Compound & Symmetry & System & Method & Remark & Result \\
\hline
WMoS$_{2}$Se$_{2}$ & P$\bar{6}$m2 & Vac$_{Se}$[0], -1.5% biaxial strain in the (0001) plane of the ordered structure, 24-atom supercell, referenced to the pure elements & r2SCAN & doubtful: it includes the strain energy of another functional's geometry & formation energy 2.21 eV \\
bismuth oxysulfide & Fmmm & Vac$_{Bi}$[0], 25-atom supercell & optB88-vdW & doubtful: the moment doesn't fit the electron count, so bands are partly filled on this k-mesh & net spin magnetisation per cell 0.605 μB; largest atomic spin magnetic moment 0.068 μB \\
yttrium hexaboride(111) slab & Pm$\bar{3}$m & thickness t = 11.8 Å & PBEsol & - & calculated electronic band gap 0.00 eV \\
CdSn$_{2}$Te$_{3}$ & P$\bar{3}$m1 & - & PBEsol & doubtful & electronic density of states near the Fermi level (within about 0.4 eV) 0.215 states/eV per atom \\
TiAs & P63/mmc & (11-20) surface, 3.6 Å film & PET-OMat-S (machine-learned potential) & - & specific surface energy 0.89 J m⁻² \\
W$_{3}$Mo & Cmmm & Vac$_{Mo}$[0], 36-atom supercell & PBE & - & average displacement of first-nearest-neighbor atoms away from the defect site -0.009 Å; greatest distance moved by any host atom 0.023 Å \\
strontium sulfide & - & (110) surface slab, ≈8 Å thick, Sr → Ba substitution at the outermost Sr sites & HSE06@PBE & - & calculated smallest valence-to-conduction band gap at the same k-point 3.011 eV \\
Cu2CeSiGe & I4mm & - & PBEsol & - & average volume per atom 16.3 Å³ per atom \\
In$_{3}$Ga$_{2}$P$_{2}$As$_{3}$(11$\bar{2}$0) slab & R3m & thickness t = 6.2 Å & HSE06 & - & conduction band minimum below the vacuum level 4.42 eV \\
BaCaSn$_{2}$O$_{6}$ & Fm$\bar{3}$m & - & r²SCAN+D3(BJ) & - & average volume per atom 13.5 Å³ per atom \\
Ga$_{2}$AlN$_{3}$ & Cmc2$_{1}$ & Al$_{Ga}$[0] (site 2 of 2), 24 atoms per supercell, pure elements as reference & PET-OMAD-S (machine-learned potential) & - & formation energy -1.74 eV \\
Ti3Si3N8 & P-6 & Al substituting for Ti, 1 in 6 & PBEsol & doubtful: the moment doesn't fit the electron count, so bands are partly filled on this k-mesh & calculated largest gap near E$_{F}$ 1.823 eV; calculated highest occupied to lowest unoccupied eigenvalue gap 0.000 eV \\
CdHgSSe & R3m & (11-20) surface, 8.5 Å film & Stillinger-Weber (force field) & - & specific surface energy 0.72 J m⁻² \\
Cu$_{2}$BiSb & P$\bar{6}$m2 & Cd$_{Bi}$, -2% equibiaxial strain parallel to (0001), Cd doping level 25% & PBE & - & electronic density of states near the Fermi level (within about 0.4 eV) 0.357 states/eV per atom \\
In$_{3}$PAs$_{2}$(11$\bar{2}$0) slab & P3m1 & thickness t = 6.5 Å & PBE+D3(BJ) & - & conduction band minimum below the vacuum level 4.30 eV \\
SnGeSi2O8 & P1 & - & PBEsol & - & Debye temperature derived from elastic moduli 322.6 K \\
MoSeTe & P-3m1 & sheet, 1 layer & LDA & doubtful & conduction band minimum below the vacuum level 3.63 eV \\
W2MoReS8 & Pm & sheet, 1 layer & rev-vdW-DF2 & - & electronic density of states near the Fermi level (within about 0.2 eV) 0.511 states/eV per atom \\
PTaC$_{2}$ & P3m1 & - & PBE+D3(BJ) & - & electronic density of states near the Fermi level (within about 0.2 eV) 0.260 states/eV per atom \\
IrV & - & (110) surface slab, ≈8 Å thick, Ir → Pt substitution at the outermost Ir sites & PBE & - & net magnetization 0.15 Bohr magnetons per atom \\
Sc$_{3}$In$_{3}$Y$_{2}$N$_{8}$ & Pm & - & r2SCAN & - & average volume per atom 12.7 Å³ per atom \\
ScTaGe$_{4}$ & F222 & - & PBE & - & electronic density of states near the Fermi level (within about 0.2 eV) 0.352 states/eV per atom \\
TiSi$_{2}$O$_{6}$ & C222 & Ta$_{Ti}$, site fraction 1/4 & RPBE & - & net spin magnetisation per cell 1 μB; largest atomic spin magnetic moment 0.822 μB \\
PTeAsSe2 & Cm & - & PET-OMat-S+D3(BJ) (machine-learned potential) & - & bulk elastic modulus 35 GPa \\